Q: What does r2SCAN ΔSCF give for a Ti atom (bonded to 1 O at 2.32 Å, 3 Al at 2.73 to 3.07 Å and 4 Ti at 2.89 to 3.00 Å; 2.3 Å from the defect's centre; 0.3 Å outside the electrode's outer plane) at a C vacancy (2.0 Å into the electrode from the electrode's outer plane) in a stack of monoclinic HfO2(001) between Ti3AlC(001) electrodes (remark: atoms' shifts narrowly missed their lab check; one small model of the interface; the stack's own moments are left out)?
A: The Ti 2p3/2 CEBE (zero at EF, scale calibrated to one measured line) is 454.41 eV and the Ti 2p binding energy shift with respect to the average peak position within the electrode without the defect is 0.23 eV.

Task: estimate the RPBE ΔSCF on r2SCAN+rVV10 geometries result for a surface Ti atom (bonded to 5 N, and to N of the adsorbate; level with the adsorbate-free surface's top heavy atom; one of 2 alike) beside intact adsorbed benzotriazole on clean TiN(100) (surface coverage 0.86 nm⁻²) (remark: its lab check passed, but had no case like this; its calibration, in a metal, may not carry over).
Answer: titanium 2p3/2 electron binding energy below the Fermi level after calibration against a single experimental peak 454.85 eV

Task: estimate the r2SCAN ΔSCF result for a Ti atom (bonded to 5 N at 2.04 to 2.14 Å; in the electrode's outer plane) in a stack of amorphous ZrO2 sandwiched between TiN(001) electrodes (remark: atoms' shifts narrowly missed their lab check; one small model of the interface; the stack has a lower, rebuilt form).
Answer: Ti 2p3/2 CEBE (zero at EF, scale calibrated to one measured line) 455.05 eV and Ti 2p core-level shift relative to the mean binding energy inside the electrode -0.08 eV

Task: estimate the r2SCAN ΔSCF on r2SCAN+rVV10 geometries result for a Ti atom (in C6H18N3Ti; bonded to 3 N, and to O of the surface) of the adsorbed product of the step O-H* + Ti(NMe2)4 → O-Ti(NMe2)3* + HNMe2 on hydroxylated anatase TiO2(001), with 4.7 terminal OH per nm² (coverage 0.78 per nm²) (remark: its lab check passed, but had no case like this; the real surface's full reconstruction is left out; its calibration, in a metal, may not carry over; the product may have lower forms; less sure for a transition metal in a compound).
Answer: binding energy Eb of the titanium 2p3/2 level with respect to the vacuum level of the surface without adsorbates (calibrated to one measured line) 461.01 eV

Task: estimate the RPBE ΔSCF on r2SCAN+rVV10 geometries result for a surface Ti atom (bonded to 8 Si, and to Cl of the adsorbate; level with the adsorbate-free surface's top heavy atom) beside intact adsorbed HCl on clean C54-TiSi2(001) (surface coverage 0.64 nm⁻²) (remark: its lab check passed, but had no case like this; the thin slab distorts; the surface is metastable, as it has a lower form; its calibration, in a metal, may not carry over; at best metastable, as a reacted form is lower).
Answer: titanium 2p3/2 electron binding energy below the Fermi level after calibration against a single experimental peak 453.88 eV

Task: estimate the PBEsol ΔSCF on r2SCAN geometries result for a Ti atom (bonded to 5 N at 2.02 to 2.16 Å and 1 F at 2.23 Å; bonded to the added F; in the electrode's outer plane against the amorphous SiO2) at F on O's site (2.1 Å into the amorphous SiO2 from the electrode's outer plane) in a stack of a-HfO2 and a-SiO2 between two TiN(001) electrodes (+1.7 O/nm²) (remark: atoms' shifts narrowly missed their lab check; one small model of the interface).
Answer: Ti 2p3/2 CEBE (zero at EF, scale calibrated to one measured line) 455.78 eV, Ti 2p binding energy shift with respect to the average peak position within the electrode without the defect 0.21 eV, initial-state contribution to the Ti 2p core-level shift relative to the mean line position inside the electrode without the defect 0.28 eV and Ti 2p final-state shift vs. the mean peak position in the electrode interior in the absence of the defect -0.07 eV

Q: What does PBEsol ΔSCF on r2SCAN+rVV10 geometries give for a Ti atom (in Cl3Ti; bonded to 3 Cl, and to 2 O of the surface) of the adsorbed product of the step O-H* + TiCl4 → O-TiCl3* + HCl on amorphous InGaZnO4 with 6.9 OH per nm² (coverage 0.86 per nm²) (remark: its lab check passed, but had no case like this; one small patch, and a learned potential made the glass; the surface is metastable, as it has a lower form; its calibration, in a metal, may not carry over; the product may have lower forms; less sure, as electrons probably drifted into a level that the hole pulls down; less sure for a transition metal in a compound)?
A: The binding energy Eb of the titanium 2p3/2 level with respect to the vacuum level of the surface without adsorbates (calibrated to one measured line) is 462.23 eV.

Q: What does r2SCAN ΔSCF on r2SCAN+rVV10 geometries give for a Ti atom (bonded to 4 I, and to O and 2 Ru of the surface) of intact adsorbed TiI4 on Ru(0001), with a quarter layer of O in hcp hollows (2×2) (coverage 0.99 per nm²) (remark: its lab check passed, but had no case like this; partly dissociated, with a bond stretched by over 18%; its calibration, in a metal, may not carry over; at best metastable, as a reacted form is lower; a bond of the surface opens; less sure for a transition metal in a compound)?
A: The titanium 2p3/2 electron binding energy below the Fermi level after calibration against a single experimental peak is 454.94 eV.

Q: What does RPBE ΔSCF on r2SCAN+rVV10 geometries give for a Ti atom (bonded to 2 Cl and 10 C) of gaseous dichlorobis(cyclopentadienyl)titanium (TiCp2Cl2) (isolated-molecule calculation) (remark: its calibration, in a metal, may not carry over; less sure for a transition metal in a compound)?
A: The EB(Ti 2p3/2) (E_vac = 0, calibrated to one experimental line) is 462.19 eV.

Q: What does RPBE ΔSCF on r2SCAN+rVV10 geometries give for a Ti atom (bonded to 3 O and 5 C) of gaseous (cyclopentadienyl)trimethoxotitanium (TiCp(OMe)3) (isolated-molecule calculation) (remark: its calibration, in a metal, may not carry over; less sure for a transition metal in a compound)?
A: The EB(Ti 2p3/2) (E_vac = 0, calibrated to one experimental line) is 461.90 eV.

Task: estimate the PBEsol ΔSCF on r2SCAN geometries result for the mean line of the regular Ti atoms inside the electrode in a stack of monoclinic HfO2(010) between TiN(001) electrodes (remark: one small model of the interface; the stack has a lower, rebuilt form).
Answer: Ti 2p3/2 CEBE (zero at EF, scale calibrated to one measured line) 455.52 eV

Task: estimate the r2SCAN ΔSCF result for a Ti atom (bonded to 3 O at 2.00 to 2.22 Å and 3 N at 2.06 to 2.07 Å; in the electrode's outer plane that the polarization points towards) in a stack of orthorhombic-phase Hf0.5Zr0.5O2 with TiN(111) top and bottom electrodes (remark: atoms' shifts narrowly missed their lab check; one small model of the interface; the stack's own moments are left out).
Answer: Ti 2p3/2 CEBE (zero at EF, scale calibrated to one measured line) 455.04 eV and Ti 2p core-level shift relative to the mean binding energy inside the electrode -0.08 eV

Q: What does PBEsol ΔSCF on r2SCAN+rVV10 geometries give for clean TiC(100) (remark: its lab check passed, but had no case like this; its calibration, in a metal, may not carry over)?
A: The bulk Ti 2p3/2 core-level BE (interior component, zero at the Fermi level, one-line calibration to experiment) is 454.27 eV.

Q: What does r2SCAN ΔSCF give for a Ti atom (bonded to 5 N at 2.02 to 2.15 Å and 1 O at 2.49 Å; in the electrode's outer plane) in a stack of TiN(001)/amorphous SiO2/TiN(001) with an excess of 1.7 O atoms nm⁻² (remark: atoms' shifts narrowly missed their lab check; one small model of the interface)?
A: The Ti 2p3/2 CEBE (zero at EF, scale calibrated to one measured line) is 455.40 eV and the Ti 2p core-level shift relative to the mean binding energy inside the electrode is 0.31 eV.

Task: estimate the r2SCAN ΔSCF on r2SCAN+rVV10 geometries result for a Ti atom (bonded to 4 O, and to O of the surface) of intact adsorbed Ti(OMe)4 on amorphous SiO2 bearing 4.1 OH groups per square nanometer (surface coverage 0.69 nm⁻²) (remark: its lab check passed, but had no case like this; one small patch, and a learned potential made the glass; the surface is metastable, as it has a lower form; its calibration, in a metal, may not carry over; less sure for a transition metal in a compound).
Answer: binding energy Eb of the titanium 2p3/2 level with respect to the vacuum level of the surface without adsorbates (calibrated to one measured line) 463.30 eV

Task: estimate the r2SCAN ΔSCF on r2SCAN+rVV10 geometries result for a Ti atom (bonded to 4 N, and to Ir of the surface) of intact adsorbed Ti(NMe2)4 on bare (111)-oriented iridium surface (surface coverage 0.98 nm⁻²) (remark: its lab check passed, but had no case like this; its calibration, in a metal, may not carry over; less sure for a transition metal in a compound).
Answer: titanium 2p3/2 electron binding energy below the Fermi level after calibration against a single experimental peak 455.21 eV